Calculated properties

## vacant O site near the boundary between non-crystalline HfO2 and non-crystalline In3GaZn2O8, mixed Hf/Zn coordination (2 Hf, 1 Zn), 2.0 Å inside a-HfO2 from interface 1
HSE results
remark: one site in one model; one charge is only metastable; not converged with the cell's size; a lower structure may be missing; this method missed its lab check
Fermi level above the amorphous In3GaZn2O8 VBM at which charge states +2 and 0 have equal formation energy: 2.65 eV
E_CBM(a-In3GaZn2O8) − ε(+2/0): -0.39 eV
Fermi level above the amorphous HfO2 VBM at which charge states +2 and 0 have equal formation energy: 3.09 eV
E_CBM(a-HfO2) − ε(+2/0): 2.46 eV

## the gas-phase dissociation TaCl4(O2CH)⁺ → TaCl4⁺ + O2CH
ωB97M-V//ωB97X-D3(BJ) results
remark: not checked against measurements
0 K dissociation energy: 1.22 eV

## amorphous In-Ga-Zn-O (In:Ga:Zn = 2:1:1), In atom (bonded to 5 O; 3.25 Å from the defect) at interstitial H (charge +1; as a hydroxyl; nearest metals Zn at 2.3 Å, Ga at 2.4 Å, Zn at 2.9 Å, Zn at 3.0 Å and In at 3.0 Å)
HSE06 on r2SCAN geometries results
remark: such values missed their lab check, which had only other elements; a learned potential made the glass; the structure isn't a minimum in HSE06
C_Q(¹¹⁵In): -389 MHz

## gas-phase dissociative ionization e⁻ + ZnEt(OEt) → ZnEt + OEt⁺ (rearranged) + 2 e⁻
ωB97M-V//ωB97X-D3(BJ) results
remark: not checked against measurements
thermochemical threshold at 0 K: 9.90 eV

## gaseous WCp2H⁺, triplet, cation of: bis(cyclopentadienyl)hydridotungsten
r2SCAN-D4//ωB97X-D3(BJ) results
remark: the singlet is spin-contaminated, so the true gap is probably about twice this
ΔE_elec(singlet − triplet): 0.22 eV

## gaseous TaCl3(OtBu), name: (tert-butoxo)trichlorotantalum
ωB97X-D3(BJ) results
center-to-ligand Ta-Cl separation: 2.302 angstrom
Ta-O internuclear distance: 1.843 angstrom
narrowest Cl–Ta–Cl angle: 100 deg
max. bond angle Cl-Ta-Cl: 128 deg
minimum bond angle θ(Cl–Ta–O): 102 deg
maximum bond angle θ(Cl-Ta-O): 130 deg

## SiH3 adsorbed on hydroxylated anatase TiO2(001), with 4.7 terminal OH per nm², coverage 0.78 per nm², intact
RPBE-D3//r2SCAN+rVV10 results
remark: not checked against measurements; a self-trapped state could be lower; the gap nearly closes, so it's sensitive to the cell and method; the real surface's reconstruction is left out; a bond of the surface opens
binding energy to the surface (negative if bound): -2.43 eV

## clean TiN(100) surface, reaction Zr(NMe2)4 → C8H23N4Zr* + H* (by C-H scission, on the surface's metal atoms; Zr(NMe2)4 = tetrakis(dimethylamido)zirconium) at a full inhibitor layer of acetic acid (bound by AcOH → C2H3O2* + ½ H2; 5.6 per nm²), 1.78 nm² slab cell, gas phase at 10 Pa
transition-state theory on optB88-vdW//r2SCAN+rVV10 results
remark: not checked against measurements; from a constrained structure, not a true saddle; its electronic state is in doubt; with estimated vibrations
log10(k/s⁻¹) from the adsorbed state at 250 °C: -20.1

## reaction Al(CH3)3* → Al(CH3)2* + CH3* on Al-terminated RuAl(100) precovered with 2.5 acac per nm², 1.61 nm² cell, acac: acetylacetonate
harmonic transition-state theory on rev-vdW-DF2 results
remark: this method missed its lab check on clean surfaces' barriers; may be too fast, as any rise to the separated fragments isn't counted
log10(kf/s⁻¹) at 200 °C: -3.8
log10(kf/s⁻¹) at 300 °C: -1.0
log10(kf/s⁻¹) at 400 °C: 0.9
log₁₀ of the reaction probability per gas-surface collision at 300 °C, without blocking by the layer: -7.1

## Y–Ga co-doped polar o-phase Hf0.5Zr0.5O2 (Pca2_1) with Y on 3.12% and Ga on 3.12% of cation sites, compensated by vacancies on 1.56% of O sites, at zero stress, one Hf15Zr15YGaO63 SQS realization, spatially uniform switching, roles of polar and spacer layers exchanged
GGA-PBEsol results
remark: not checked against measurements
energy difference between the reversed and initial states at fixed dopant positions: 13.3 meV per formula unit
half of the polarisation reversal 2P_s along the c-axis: 48.8 μC/cm²

## oxygen vacancy containing two hydrogen atoms, low-density amorphous InGaZnO4, 4.75 g/cc
HISS results
remark: a learned potential made the glass; not checked against measurements
site-to-site standard deviation of the lowest H hopping barrier, metal-to-metal hops, q = 0: 0.37 eV

## gaseous Zn(CH2Ph), name: (benzyl)zinc
ωB97M-V//ωB97X-D3(BJ) results
remark: not checked against measurements
adiabatic electron affinity: 1.31 eV

## OH⁻ formation from VO2(OH) by gas-phase DEA with loss of neutral VO2
B2GP-PLYP-D3(BJ)//ωB97X-D3(BJ) results
remark: not checked against measurements
thermochemical threshold at 0 K: 3.30 eV

## o-HfO2 (Pca2_1, #29), native O interstitial, charge -1, spin 1/2, about C1 symmetry, nucleus: Hf with 7 O at 2.05 to 2.21 Å, 2.07 Å from the atom with the most spin
r2SCAN on HSE06 geometries results
remark: this charge is never the stable one; the electron may be partly the host's own; the isotropic part lacks core polarization
¹⁷⁷Hf Fermi contact hyperfine interaction: -11.1 MHz
¹⁷⁷Hf anisotropic hyperfine parameter b (A∥ = a + 2b): -0.43 MHz

## CaPd2P2 (I4/mmm, #139), (100)-oriented single crystal, current in the (100) plane at 90° to [010], completely diffuse boundary scattering at the surfaces
r2SCAN + a Boltzmann size-effect model results
remark: not checked against measurements; its bulk resistivity comes from a calculation that missed its lab check
thin-film resistivity at 295 K and 5 nm thickness: 17.4 uOhm cm
thin-film resistivity at 295 K and 10 nm thickness: 14.7 uOhm cm
thin-film resistivity at 295 K and 20 nm thickness: 13.1 uOhm cm

## supported Cu_5 cluster on hydroxylated α-Al2O3(0001) at a bridging-OH density of 15.3 nm⁻², best structure from the search, no reaction with the substrate
GGA-PBEsol results
remark: the same calculation in r2SCAN+rVV10 missed its lab check
binding energy per atom relative to isolated adatoms (positive = bound): 1.38 eV
ΔE for detaching one adatom to infinite separation on the surface: 1.70 eV
ΔE per atom relative to bulk metal: 1.75 eV
energy released per atom on forming the adsorbed cluster from free gas-phase atoms (positive if exothermic): 2.32 eV
E_frag (3 + 2 atoms, fragments adsorbed): 1.82 eV

## gaseous SnMe(CF3), name: methyl(trifluoromethyl)tin
PBE0-D3(BJ)//ωB97X-D3(BJ) results
remark: not checked against measurements
vertical ionization energy: 8.85 eV
AIE: 8.39 eV
electron affinity at the fixed neutral geometry: 1.37 eV
adiabatic electron affinity: 1.49 eV
E(neutral) − E(anion) at the anion's equilibrium geometry: 1.56 eV

## interstitial H in a stack of amorphous Al2O3 between Mo(110) electrodes, 5.9 Å from the electrode's outer plane at interface 1, in the amorphous Al2O3, 8.9×10¹³ per cm²
r²SCAN results
remark: one site in one model
defect charge state q at the Fermi level of the electrode: 1 e
electrons donated by the defect to the electrode (Bader): 0.31
Bader partial charge of H: 0.59 e
nearest-neighbor distance of the H atom, to O: 0.970 angstrom

## Cl-terminated Si(100)-(2×1) (one Cl per dimer atom), one impact of a neutral 50 eV Ar atom, incident at 75° from the normal, on a line that passes 1.52 Å from Cl 1.9 Å above the top and 0.90 Å from Cl 1.9 Å above the top, slab at 0 K, depths below the host's highest atom, negative above it
r2SCAN molecular dynamics results
remark: one trajectory, not a mean
ΔE_pot at 0.8 fs: -0.01 eV
ΔE_pot at 5 fs: -0.01 eV
ΔE_pot at 9.2 fs: -0.02 eV
ΔE_pot at 13.4 fs: -0.02 eV
ΔE_pot at 17.6 fs: 0.01 eV
ΔE_pot at 21.7 fs: 0.11 eV

## amorphous In-Ga oxide (In:Ga = 1:1), O atom (bonded to 3 In and 1 Ga; 3.70 Å from the defect) at interstitial H (charge +1; as a hydroxyl; nearest metals Ga at 2.4 Å, Ga at 2.5 Å, In at 2.5 Å, In at 2.6 Å and Ga at 3.1 Å)
HSE06 on r2SCAN geometries results
remark: such values missed their lab check; a learned potential made the glass
¹⁷O quadrupolar coupling constant C_Q: 1.94 MHz

## gas-phase reaction BiHMe2 → BiMe2 + H
ωB97M-V//PBE0-D3(BJ) results
remark: not checked against measurements
bond-breaking enthalpy at 298 K: 245.5 kJ mol⁻¹
reaction Gibbs energy, ΔrG, at T = 298 K and p = 1 bar: 212 kJ mol⁻¹
reaction Gibbs energy, ΔrG, at T = 500 K and p = 1 bar: 190 kJ mol⁻¹
reaction Gibbs energy, ΔrG, at T = 700 K and p = 1 bar: 166 kJ mol⁻¹

## nitrogen at the Σ13 (431)[-111] symmetric tilt boundary of face-centered cubic Cu, solute concentration at the boundary of 1 atom/0.98 nm²
r²SCAN results
remark: not checked against measurements
free-surface segregation energy from an interstitial site in bulk Cu (negative if bound), solute left where the cleavage finds it: -0.89 eV

## gas-phase reaction SeHPh → SeH + Ph
CCSD(T)//PBE0-D3(BJ) results
remark: not checked against measurements
bond-breaking enthalpy at 298 K: 312.5 kJ mol⁻¹

## Cu2O(100) with 5.6 bridging OH per nm² (a model of copper's native oxide), reaction OH* + BuPO3H2 → O2P(OH)Bu* + H2O (BuPO3H2 = butylphosphonic acid), 1.43 nm² cell, gas at 10 Pa
transition-state theory on rev-vdW-DF2//r2SCAN+rVV10 results
remark: this method missed its lab check on sticking probabilities
Arrhenius activation energy for reaction from the adsorbed state (250 °C): 0.40 eV
log10(k/s⁻¹) from the adsorbed state at 250 °C: 9.1
lg of the reactive collision probability at the surface at 250 °C: 0.0

## D019 WIr3 (P6_3/mmc, #194), r2SCAN-relaxed structure
r2SCAN + spin-orbit coupling + Boltzmann transport with a constant mean free path results
remark: not checked against measurements
three-axis average of the transverse orbital MR at a field-mean free path product of 100 T nm: 1.7 %
three-axis average of the transverse orbital MR at a field-mean free path product of 1000 T nm: 42 %
longitudinal orbital magnetoresistance Δρ/ρ at Bℓ = 100 T nm, averaged over three axes: 0.21 %
longitudinal orbital magnetoresistance Δρ/ρ at Bℓ = 1000 T nm, averaged over three axes: 5.2 %

## dehydrated amorphous SiO2 with 1.4 free OH groups per nm² and strained, exposed Si atoms, reaction Ru(tmm)(CO)3 → Ru(tmm)(CO)2* + CO (Ru(tmm)(CO)3 = tricarbonyl(trimethylenemethane)ruthenium) at a full inhibitor layer of aniline (bound by aniline → C6H6N* + H*; 1.4 per nm²), slab cell with a surface area of 1.45 nm²
r2SCAN+rVV10 results
remark: an unconfirmed saddle; one patch of a glass that a learned potential made; the slab has a lower form
Ru–O distance between the reacting atoms in the transition state: 2.64 angstrom
Ru–C distance between the reacting atoms in the transition state: 2.62 angstrom

## O vacancy near the monoclinic-ZrO2(001)/amorphous-SiO2 interface, interface 1, 1.5 Å deep in monoclinic ZrO2, 3 bonds to Zr
HSE results
remark: one site in one model; this method missed its lab check
trap level Et(+1/0) above EV of monoclinic ZrO2: 4.01 eV
energy of the monoclinic ZrO2 CBM above the (+1/0) defect transition level: 1.20 eV
Fermi level above the amorphous SiO2 VBM at which charge states +1 and 0 have equal formation energy: 4.55 eV
E_CBM(a-SiO2) − ε(+1/0): 2.92 eV
trap level Et(0/-1) above EV of monoclinic ZrO2: 4.90 eV
energy of the monoclinic ZrO2 CBM above the (0/-1) defect transition level: 0.31 eV

## β-SiC, vanadium replacing Si, 1E20 defects/cc, defect charge +1, free-carrier scattering off
HSE06 (partly with r2SCAN force constants) + T-matrix and Boltzmann transport results
remark: the same calculation in r2SCAN missed its lab check on dopants that give free carriers; the defect's scattering is probably a little low; may not be converged in the phonon mesh; from a small supercell, whose images affect the defect strongly
phononic thermal conductivity kph at 200 K: 460 W/m-K
phononic thermal conductivity kph at 400 K: 227 W/m-K
phononic thermal conductivity kph at 600 K: 156 W/m-K

## substitutional S on the Ni site at the Σ7(321)[-111] symmetric tilt grain boundary in CsCl-type NiAl, 3.26 at/nm² of solute
r²SCAN results
remark: the solute changed the boundary's structure
smallest distance between an sulfur atom and any nickel atom: 2.24 angstrom
smallest distance between an sulfur atom and any aluminum atom: 2.41 angstrom
additional expansion perpendicular to the boundary plane vs. the clean boundary: 0.32 angstrom

## amorphous In-Ga-Zn-O (In:Ga:Zn = 2:2:1), O atom (bonded to 1 In, 2 Ga and 1 Zn; 3.90 Å from the defect) at interstitial H (charge -1; as H on metal; nearest metals Zn at 1.6 Å, In at 2.0 Å, In at 3.3 Å, Ga at 3.4 Å and In at 3.6 Å)
LAK on r2SCAN geometries results
remark: such values missed their lab check; a learned potential made the glass; usually not the lowest form at this charge; includes a lasting rearrangement of the glass
¹⁷O quadrupolar coupling constant C_Q: -2.37 MHz

## Ru (P6_3/mmc, #194), substitutional Y on the Ru site at the maximum of the generalized stacking fault energy (GSFE) curve for 1/3[-12-10] slip on the (10-10) plane
r²SCAN results
remark: not checked against measurements; the reference site may not be converged
E_seg at the site nearest the fault plane, negative for binding: -1.395 eV

## unsupported 8-cation-layer (101) slab cleaved from ferroelectric o-Hf0.5Zr0.5O2 (Pca21), polar along c, Hf and Zr ordered in alternate layers, positive face carrying 1 extra OH⁻ and negative face 1 extra H⁺ per 37 Å²
r2SCAN+rVV10 results
remark: not checked against measurements
E_surf (mean of both faces, relative to the crystal and free H2O at 0 K): 1.47 J/m^2
E_form from bulk monoclinic P21/c and free molecular H2O at 0 K: 459.3 meV per cation
E_rel of the parent crystal (reference: bulk monoclinic P21/c): 38.7 meV per cation
ΔE per surface charge pair added by H2O uptake, vs. the bare slab (negative if favorable): -3.410 eV